adsorbate-free amorphous HfO₂, recoil ejection of Hf from the surface, kick along the outward normal to the Hf atom, which has 5 Hf-O bonds to the surface and lies 1.85 Å below the highest atom, 1.19 nm² cell at 0 K, one trajectory after a recoil of 19.41 eV, the departing fragment being the kicked atoms with any ligands that hung on them, less any that have broken away | r2SCAN molecular dynamics (remark: may be off, as the trajectory didn't conserve energy well; a learned potential made the glass) | E_kin,n of the outgoing fragment at 13.03 fs 17.27 eV | E_kin,n of the outgoing fragment at 23.82 fs 14.29 eV | E_kin,n of the outgoing fragment at 38.51 fs 10.13 eV | E_kin,n of the outgoing fragment at 54.97 fs 6.87 eV | E_kin,n of the outgoing fragment at 72.49 fs 5.14 eV | E_kin,n of the outgoing fragment at 98.27 fs 2.23 eV